First-principles data

Within r2SCAN meta-GGA, Mn substituting for Cu in Ti2Pt2NiCuAl2 in P-4m2 (1 in 4) is found to have a substitution energy of 0.11 eV.

A F atom occupying a Cl lattice site (FCl) (site 2 of 2) in rhombohedral PbAgNa2Cl6 in R3 (1 out of 24) was studied in r2SCAN meta-GGA, where its substitution energy equals -1.47 eV.

Within MACE-MPA-0 (machine-learned potential), a Ta atom occupying a Ti lattice site (TaTi) in Heusler AlCu2Ti (1 out of 8) is found to have a substitution energy of 0.97 eV.

Within r²SCAN+D4, a Br atom occupying a Se lattice site (BrSe) in a sheet of Bi2S2Se (1 out of 7) is found to have a substitution energy of 0.20 eV.

An I atom occupying a Te lattice site (ITe) (site 2 of 4) in trigonal ordered Hf0.5Ti0.5SeTe in P3m1 (1 out of 12) was studied in PET-MAD-S 1.6 (machine-learned potential) (remark: doubtful: it includes the strain energy of another functional's geometry), where its substitution energy equals -0.46 eV.

A Pb atom occupying an Ag lattice site (PbAg) in tetragonal MnCu2AgSe4 in I-42m (1 out of 4) was studied in r2SCAN meta-GGA (remark: doubtful: it includes the strain energy of another functional's geometry), where its substitution energy equals -1.08 eV.

A B atom occupying a Ge lattice site (BGe) in tetragonal GeTe2 in I-42d (1 out of 16) was studied in WC (remark: doubtful: it includes the strain energy of another functional's geometry), where its substitution energy equals 0.57 eV.

Within r2SCAN meta-GGA, a S atom occupying a Cl lattice site (SCl) in rhombohedral KClF6 in R-3 (1 out of 4) (remark: doubtful: the cell's symmetry or starting geometry may have kept it from a lower structure) is found to have a substitution energy of -5.96 eV.

Within r²SCAN+D3(BJ), a Bi atom occupying a Se lattice site (BiSe) (site 2 of 2) in monoclinic InSbSe in Cm (1 out of 12) is found to have a substitution energy of 2.17 eV.

Within r²SCAN+SOC, a Ge atom occupying a Ga lattice site (GeGa) in rhombohedral GaCu2RuSc4 in R-3m (1 out of 4) is found to have a substitution energy of -0.40 eV.

Within HSE06 hybrid DFT, an Al atom occupying a Cd lattice site (AlCd) (site 3 of 6) in triclinic ZnCd6STe6 in P1 (1 out of 12) (remark: doubtful: it includes the strain energy of another functional's geometry) is found to have a substitution energy of 1.16 eV.

Within TM, Mo substituting for Zn in zinc-blende ZnS in F-43m (1 in 16) (remark: doubtful: it includes the strain energy of another functional's geometry) is found to have a substitution energy of 3.60 eV.

Within r²SCAN+rVV10, a Ge atom occupying an Al lattice site (GeAl) (site 1 of 2) in monoclinic Al4InYN6 in Cm (1 out of 12) is found to have a substitution energy of 4.10 eV.

A substitutional Ga impurity (GaC) in cubic diamond (C) (1 out of 54) was studied in WC (remark: doubtful: it includes the strain energy of another functional's geometry), where its substitution energy equals 9.12 eV.

Within SevenNet-l3i5 (machine-learned potential), Nb substituting for Cu in Ba2CuO3 in Immm (1 in 5) is found to have a substitution energy of -3.06 eV.

A Sb atom occupying a Te lattice site (SbTe) (site 2 of 2) in monoclinic ordered AgGaSe0.5Te1.5 in C2 (1 out of 12) was studied in HSE06 hybrid DFT (remark: doubtful: it includes the strain energy of another functional's geometry), where its substitution energy equals 1.38 eV.